[r²SCAN+rVV10] Si0.5Ge0.5(100)-(2×1), with one Cl on each dimer atom, etch step (*Si)SiCl3 + HCl(g) → *SiH + SiCl4(g) (HCl breaking the last Si-Si back bond; once the site has reacted with 2 Cl2), surface unit cell of 1.22 nm² (remark: includes the strain of a crowded layer; one random arrangement of the alloy; other bonds change too): zero-point vibrational energy correction to the overall reaction energy, separated reactants to separated products = 0.06 eV
[r²SCAN+rVV10] β-phase Si3N4(0001) at coverages of 6.0 NH2 nm⁻² and 6.0 NH nm⁻², reaction N-SiH(NMe2)2* + NH2 → N-Si(NMe2)2* + NH3 (hydrogen abstraction by a radical; following N-H* + SiH(NMe2)3 → N-SiH(NMe2)2* + HNMe2; the grafted Si is bonded to one NH of the surface), 1.50 nm² surface cell: change in zero-point energy from isolated reactants to isolated products = 0.16 eV
[r²SCAN+rVV10] hydroxylated rutile SnO2(110) with terminal OH at 4.7 nm⁻² and bridging OH at 4.7 nm⁻², reaction O-H* + O-Sn(NMe2)3* → (O)2Sn(NMe2)2* + HNMe2 (later ligand exchange; following O-H* + Sn(NMe2)4 → O-Sn(NMe2)3* + HNMe2; the grafted Sn is bonded to one O and one OH of the surface), surface cell area 1.29 nm² (remark: other bonds change too; sensitive to the slab's thickness): change in zero-point energy on reaction to the separated products = 0.01 eV
[r²SCAN+rVV10] hydroxylated α-Al2O3 substrate, (0001) face, bridging OH site density 15.3 nm⁻², reaction O-H* + ZrCl4 → O-ZrCl3* + HCl (first ligand exchange), surface cell area 1.37 nm² (remark: other bonds change too): zero-point vibrational energy (ZPVE) correction to the reaction energy between separated reactants and separated products = -0.14 eV
[r²SCAN+rVV10] (110)-oriented rutile TiO2 with a bare surface, etch step HBr(g) → Br (on 1 Ti) + H (on 1 O) (HBr splitting its H-Br bond, starting over Ti and O), surface unit cell of 1.15 nm² (remark: sensitive to the slab's thickness): ΔE_ZPE for the reaction, from isolated reactants to product = 0.14 eV
[r²SCAN+rVV10] Mo(110) with 0.9 Cl per nm² on its terrace, etch step *Mo + *Cl → MoCl(g) (the Mo is an adatom, and takes Cl from the terrace), 1.12 nm² cell (remark: the open-shell product is less sure): zero-point vibrational energy correction to the reaction energy, final state the separated products = -0.05 eV
[r²SCAN+rVV10] bare Si(001)-2×1 surface, reaction P (second layer) + Si (top layer) → P (top layer) + Si (second layer) (direct exchange between the top two layers; the two bonded atoms swap places directly, with no adatom or vacancy to help), surface cell area 2.36 nm² (remark: a bare dimer is flat rather than buckled in some state; a structure isn't fully relaxed): zero-point correction to ΔE_rxn = 0.01 eV
[r²SCAN+rVV10] clean GaAs(001)-β2(2×4), strained by +3.0% in its plane, reaction 2 As (top layer) → As2(g) + a dimer vacancy (desorption of a group V dimer) at the two atoms of one dimer (bare As and bare As), for a top dimer in a 2.71 nm² periodic cell (remark: for the first to leave a perfect terrace): change in zero-point energy on reaction to the separated products = -0.04 eV
[r²SCAN+rVV10] a-SiO2 with 4.1 Si-CH3 groups/nm², etch step (*O)3Si(CH3) + HCl(g) → (*O)3SiCl + CH4(g) (HCl replacing CH3), surface Si with pre-reaction bonds to O of 1.62, 1.64 and 1.67 Å and to C of 1.85 Å, of which the 1.85 Å one breaks, lateral cell area 1.45 nm² (remark: may include the release of crowding strain; one patch of a glass that a learned potential made; one site of one small amorphous model): zero-point contribution to ΔE_rxn from separated reactants to separated products = 0.07 eV
[r²SCAN+rVV10] stepped (0001) surface of 4H-SiC (bilayer step height), all other surface sites capped by H, reaction Br* + H* → HBr(g) (recombinative desorption) at an atom of a step's edge and a top atom bonded to it (C-Br and Si-H), surface cell area 2.62 nm²: change in zero-point energy on reaction to the separated products = -0.10 eV
[r²SCAN+rVV10] otherwise H-covered Ge(001)-2×1, strained by +1.5% in its plane, reaction Cl* + H* → HCl(g) (recombinative desorption) at the two atoms of one dimer (Ge-Cl and Ge-H), 2.64 nm² cell: change in zero-point energy on reaction to the separated products = -0.06 eV
[r²SCAN+rVV10] Si(100)-(2×1), with one H on each dimer atom, etch step (*Ge)2(*GeH)SiH + F2(g) → (*Ge)(*GeH)SiHF + *GeF (F2 breaking the Si-Ge back bond; Ge in place of three of the site's Si neighbours), 1.18 nm² cell: ΔE_ZPE for the reaction, from isolated reactants to product = 0.06 eV
[r²SCAN+rVV10] adsorbate-free InP(110), reaction As (adatom) + P (top layer) → As (top layer) + P (adatom) (an adatom's exchange into the top layer), surface cell area 1.47 nm²: zero-point correction to ΔE_rxn = 0.00 eV
[r²SCAN+rVV10] amorphous phase of ZrSiO4, reaction Zr-O + H2O → Zr-OH + H-O of one molecule with one Zr-O bond, single typical site, bond length 1.99 Å, target Zr coordination: 8 O, leaving O coordination: 1 Si and 1 Zr, angle to the bond at O: 160° (remark: a learned potential made the glass; other bonds change too; the attacked bond doesn't fully break): zero-point energy correction to the reaction energy (relative to the free gas and the empty glass) = 0.10 eV
[r²SCAN+rVV10] Nb(110) clean surface, reaction MoO2Cl2 → MoO2Cl* + Cl* (dissociative adsorption), surface cell area 1.23 nm² (remark: other bonds change too): change in zero-point energy from the separated reactants to the product = -0.02 eV
[r²SCAN+rVV10] fluorinated monoclinic HfO2(001), with 7.6 bridging F per nm², etch step *HfF2 + HCl(g) → *HfF2-Cl + H (on 1 O) (HCl splitting its H-Cl bond), surface unit cell of 1.06 nm² (remark: the surface is metastable, as it has a lower form): ΔE_ZPE for the reaction, from isolated reactants to product = 0.14 eV
[r²SCAN+rVV10] hydrogenated amorphous silicon-carbon alloy (a-SiC:H) with 42 at.% H (model composition Si40C44H60), reaction Si-H + H2 → Si-H + H2 of one molecule with one Si-H bond, attack at Si bearing 1 H and 3 C, leaving H attached to 1 Si, at one 1.47 Å bond selected for a low-energy TS (remark: the glass is a bond-switching model; an exchange, so it measures only a rearrangement of the glass): zero-point vibrational energy correction to ΔE_rxn (from the separated molecule and glass, by-product taken out to the gas phase) = 0.00 eV
[r²SCAN+rVV10] hydrogen-free silicon oxycarbide glass with 9 atomic percent carbon (simulated as Si42C10O64), reaction Si-O + HF → Si-F + H-O of one molecule with one Si-O bond, site selected as typical, Si–O distance 1.6 Å, first shell of 3 O and 1 C for the attacked Si and 2 Si for the leaving O, Si–O–Si = 131° (remark: the glass is a bond-switching model; the attacked bond doesn't fully break): zero-point energy correction to the reaction energy (relative to the free gas and the empty glass) = 0.12 eV
[r²SCAN+rVV10] Cu(111) with 1.1×10¹⁴ Br/cm² on its terrace, etch step *CuBr + *Br → CuBr2(g) (the Cu is an adatom, and takes Br from the terrace), surface unit cell of 0.88 nm² (remark: the open-shell product is less sure): zero-point vibrational energy correction to the reaction energy, final state the separated products = -0.02 eV
[r²SCAN+rVV10] amorphous Ta2O5, reaction Ta-O + H2O → Ta-OH + H-O of one molecule with one Ta-O bond, at one 1.92 Å bond picked for a low product, with the attacked Ta bonded to 6 O, and the leaving O to 2 Ta at an angle of 143° to the bond (remark: a learned potential made the glass; other bonds change too; the attacked bond doesn't fully break): zero-point energy correction to the reaction energy (relative to the free gas and the empty glass) = 0.11 eV
[r²SCAN+rVV10] a-BN with sp² hybridization, reaction B-N + HF → B-F + H-N of one molecule with one B-N bond, representative scissile bond of 1.42 Å, attacked B center 3-fold coordinated by N, departing N 3-fold by B, angled 102° and 115° from that bond (remark: the glass is a bond-switching model; the molecule splits at another bond first; the attacked bond doesn't fully break): zero-point energy correction to the reaction energy (relative to the free gas and the empty glass) = 0.15 eV
[r²SCAN+rVV10] W(110) clean surface, reaction RuO4 → RuO3* + O* (dissociative adsorption), surface cell area 1.13 nm² (remark: other bonds change too): change in zero-point energy from the separated reactants to the product = -0.03 eV
[r²SCAN+rVV10] amorphous Si2N2O with surface concentrations [NH2] = 1.7 nm⁻², [OH] = 3.4 nm⁻² and [NH] = 3.4 nm⁻², etch step (*NH)2(*O)Si(OH) + HF(g) → (*NH)2(*O)SiF + H2O(g) (HF replacing OH), Si center, neighbors before reaction O (1.62 Å), O (1.66 Å), N (1.70 Å) and N (1.73 Å), scission of the 1.62 Å bond, 1.18 nm² cell (remark: its edge-sharing tetrahedra may be unusually reactive; one patch of a glass that a learned potential made; one site of one small amorphous model; the surface is metastable, as it has a lower form): zero-point contribution to ΔE_rxn from separated reactants to separated products = 0.01 eV
[r²SCAN+rVV10] RuAl(110), terrace coverage 6.0 Cl/nm², etch step *AlCl + *Cl → AlCl2(g) (the Al is an adatom, and takes Cl from the terrace), surface unit cell of 1.00 nm² (remark: its electronic state is in doubt; r2SCAN+rVV10's magnetism here may be an artefact; the open-shell product is less sure): zero-point vibrational energy correction to the reaction energy, final state the separated products = -0.06 eV